According to PBEsol at r2SCAN's lattice, C-site B in 4H-SiC (P63mc) (4H polytype, charge -1, C3v symmetry, atom: the defect's B, with 4 Si as neighbours) has an Einstein wavenumber ν̃_E in the stiffest direction with the remaining atoms held fixed of 802 1/cm.
According to r²SCAN, a pair made of an interstitial N atom and Hf-site Ti in monoclinic HfO2 (P21/c) (charge +1, C1 symmetry, atom: the defect's N, with 2 O, 1 Ti and 2 Hf as neighbours) has an Einstein wavenumber ν̃_E in the stiffest direction with the remaining atoms held fixed of 725 1/cm, a single-atom vibrational frequency along the axis of intermediate stiffness with all other atoms frozen of 589 1/cm and an Einstein wavenumber along the softest principal axis (all other atoms fixed) of 513 1/cm.
At the RPBE at r2SCAN's lattice level, a pair made of an interstitial Co atom and substitutional Al in diamond cubic Si (charge 0, C3v symmetry, atom: the defect's Al, with 4 Si and 1 Co as neighbours) (remark: further local modes may be missing) shows an Einstein frequency along the stiffest axis (all other atoms fixed, 64-site supercell) of 427 1/cm.
According to r²SCAN, a pair made of Si-site Ti and Si-site C in beta-Si3N4 (charge +1, C1 symmetry, atom: the defect's C, with 3 N as neighbours) has an Einstein wavenumber ν̃_E in the stiffest direction with the remaining atoms held fixed of 1114 1/cm, a single-atom vibrational frequency along the axis of intermediate stiffness with all other atoms frozen of 1080 1/cm and an Einstein wavenumber along the softest principal axis (all other atoms fixed) of 622 1/cm.